GGA-PBEsol gives a substitutional Zr impurity at the U site (Zr(U)) in B1 uranium arsenide (substituted fraction x = 1/16) a density of states N(E) averaged over approximately E_F ± 0.4 eV of 2.677 states/eV per atom, a spin polarization near the Fermi level of 70.16 %, a net magnetic moment of the simulation cell (spin only) of 33.07 μB and a highest spin moment of any atom of 1.880 μB.
HSEsol gives Ge substituting for In in Cu2InBi2Se2O4 [I4/mmm] (1 in 4) a density of states N(E) averaged over approximately E_F ± 0.4 eV of 0.173 states/eV per atom.
v2-sregTM predicts that Sc5As3 [P63/mcm] has a density of states N(E) averaged over approximately E_F ± 0.4 eV of 0.748 states/eV per atom.
GGA-PBEsol predicts that a substitutional Bi impurity at the Ga site (Bi(Ga)) in Co1 Ga1 Mn2 [F-43m] (substituted fraction x = 1/8) (remark: doubtful) has a density of states N(E) averaged over approximately E_F ± 0.4 eV of 0.656 states/eV per atom, a spin polarization near the Fermi level of 43.72 %, a net magnetic moment of the simulation cell (spin only) of 18.03 μB and a highest spin moment of any atom of 2.695 μB.
vdW-DF predicts that a neutral Ta interstitial (Ta(i)) in Mo3 P7 Ta2 W2 [P3m1] (56-atom supercell) has a density of states N(E) averaged over approximately E_F ± 0.4 eV of 0.407 states/eV per atom.
SG4 predicts that a neutral Ir-on-Zn antisite (Ir(Zn)) in Ir1 Sr2 Zn1 [R3m] (28-atom supercell) has a density of states N(E) averaged over approximately E_F ± 0.4 eV of 0.643 states/eV per atom.
HSE06 gives Cd substituting for Ag in Pt3Ag [I4/mmm] (1 in 8) a density of states N(E) averaged over approximately E_F ± 0.4 eV of 0.780 states/eV per atom.
r²SCAN predicts that a neutral H interstitial defect (H(i)) in rock-salt lanthanum antimonide [Fm-3m] (32-atom supercell) has a density of states N(E) averaged over approximately E_F ± 0.4 eV of 0.269 states/eV per atom.
HSE06 gives a neutral Ca-on-Se antisite (Ca(Se)) (next to 3 Ca, 2 Sr and 1 Y) in Ca2 Se4 Sr1 Y1 [P2/m] (32-atom supercell) a density of states N(E) averaged over approximately E_F ± 0.4 eV of 0.344 states/eV per atom.
GGA-PBEsol predicts that a neutral Si-site vacancy (V(Si)) (6-fold site) in Au2 Si3 Y2 [P21/m] (28-atom supercell) has a density of states N(E) averaged over approximately E_F ± 0.4 eV of 0.312 states/eV per atom.
r²SCAN gives Bi1 O6 Sb2 Y6 [Fmmm] (remark: doubtful) a density of states N(E) averaged over approximately E_F ± 0.4 eV of 0.142 states/eV per atom.
SG4 gives a substitutional Ge impurity at the Si site (Ge(Si)) in CsCl-type iron monosilicide (substituted fraction x = 1/16) a density of states N(E) averaged over approximately E_F ± 0.4 eV of 0.500 states/eV per atom.
GGA-PBEsol gives a neutral C-on-N antisite (C(N)) (site 1 of 2) in C4 Hf5 N2 Zr1 [P3m1] (48-atom supercell) a density of states N(E) averaged over approximately E_F ± 0.4 eV of 0.183 states/eV per atom.
GGA-PBEsol predicts that Ca1 Pd6 Y1 [P4/mmm] has a density of states N(E) averaged over approximately E_F ± 0.4 eV of 0.776 states/eV per atom.
r²SCAN predicts that a substitutional Te impurity at the Br site (Te(Br)) in Br6 Cs2 V1 [Fm-3m] (substituted fraction x = 1/24) (remark: doubtful: the cells may differ in a second way, such as a distortion that only some of them made, so their differences needn't come from the stated change) has a density of states N(E) averaged over approximately E_F ± 0.4 eV of 0.279 states/eV per atom, a spin polarization near the Fermi level of 81.24 % and a highest spin moment of any atom of 1.535 μB.
HSE03 predicts that Hf1 N5 Ti3 Zr1 [R3m] has a density of states N(E) averaged over approximately E_F ± 0.4 eV of 0.326 states/eV per atom.
optB86b-vdW gives Hf3 N8 Sc4 Zr1 [R-3m] a density of states N(E) averaged over approximately E_F ± 0.4 eV of 0.232 states/eV per atom.
HSE03 predicts that a neutral Te interstitial (Te(i)) in Mo3 Se4 Ta1 Te4 [P1] (24-atom supercell) (remark: doubtful: the cells may differ in a second way, such as a distortion that only some of them made, so their differences needn't come from the stated change) has a density of states N(E) averaged over approximately E_F ± 0.4 eV of 0.194 states/eV per atom.
r2SCAN+SOC gives Ag1 B4 Ni7 [Amm2] (pair in the far arrangement) a density of states N(E) averaged over approximately E_F ± 0.4 eV of 0.538 states/eV per atom.
GGA-PBEsol gives Ga substituting for Pt in Pt2Pd [I4/mmm] (1 in 18) a density of states N(E) averaged over approximately E_F ± 0.4 eV of 1.356 states/eV per atom.
r²SCAN predicts that Hf3CdHg2Ga6 [C2/m] has a density of states N(E) averaged over approximately E_F ± 0.4 eV of 0.307 states/eV per atom and a mixing energy relative to HfHgGa2 and HfCdGa2 in the P4/mmm structure of -0.216 meV per atom.
WC gives Ba3 O9 Ru2 Sc1 [P-3m1] a density of states N(E) averaged over approximately E_F ± 0.4 eV of 0.521 states/eV per atom and a highest spin moment of any atom of 1.031 μB.
r²SCAN gives a neutral Zr vacancy (site 5 of 5) in ScZr12Al3 [P4/mmm] (32-atom cell) a density of states N(E) averaged over approximately E_F ± 0.4 eV of 1.036 states/eV per atom.
HSE12 gives C1 In2 Ni6 [P4/mmm] a density of states N(E) averaged over approximately E_F ± 0.4 eV of 0.391 states/eV per atom.
HSE06+D3(BJ) predicts that a neutral S-site vacancy (V(S)) in Bi2 Cu2 La1 O4 S2 [I4/mmm] (33-atom supercell) has a density of states N(E) averaged over approximately E_F ± 0.4 eV of 0.150 states/eV per atom.
OFR2 gives a neutral Mg-site vacancy (V(Mg)) (site 1 of 2) in Ag1 Mg3 Pd12 [P4/mmm] (32-atom supercell) a density of states N(E) averaged over approximately E_F ± 0.4 eV of 0.915 states/eV per atom.
r2SCAN+D3(BJ)+SOC gives Ba1 In1 P1 [Pnma] a density of states N(E) averaged over approximately E_F ± 0.4 eV of 0.170 states/eV per atom.
r2SCAN+D3(BJ) gives As1 C2 Ti3 [P63/mmc] a density of states N(E) averaged over approximately E_F ± 0.4 eV of 0.418 states/eV per atom.
GGA-PBEsol predicts that a neutral Sr-site vacancy (V(Sr)) in Ga1 Sr1 Y1 [P4/nmm] (24-atom supercell) has a density of states N(E) averaged over approximately E_F ± 0.4 eV of 0.888 states/eV per atom.
HSE06 gives a neutral Al-site vacancy (V(Al)) (site 1 of 2) in Ag2 Al1 [P-62m] (27-atom supercell) (remark: doubtful) a density of states N(E) averaged over approximately E_F ± 0.4 eV of 0.171 states/eV per atom.
OFR2 gives Ga substituting for Al in MgLa3Al2 [P4/mmm] (1 in 8) a density of states N(E) averaged over approximately E_F ± 0.4 eV of 0.757 states/eV per atom.
HSEsol gives Sc4CdGa11 [Ama2] (far pair) a density of states N(E) averaged over approximately E_F ± 0.4 eV of 0.286 states/eV per atom.